α-quartz SiO₂(0001) covered with geminal silanols at a density of 9.7 nm⁻², band of the bend of OH bonded to Hf and Si (one mode per cell) at the reacting site after the step O-H* + HfCl4 → O-HfCl3* + HCl, supercell cross-section 1.4 nm²; r²SCAN+rVV10 (remark: such values missed their lab check in r2SCAN+rVV10; the product may have lower forms); ω_harm: 1187 cm-1; ν̃_harm with H replaced by ²H: 900 cm-1